First-principles data

amorphous Si3N4, surface groups: 4.3 NH2/nm² + 4.3 NH/nm², reaction N-H* + IMe → N* and (IMe·H)* (IMe = 1,3-dimethylimidazol-2-ylidene), 1.16 nm² cell; r2SCAN+rVV10 (remark: its edge-sharing tetrahedra may be unusually reactive; one patch of a glass that a learned potential made; the slab has a lower form); H-C distance of the bond formed in the reaction, in the product geometry: 1.12 Å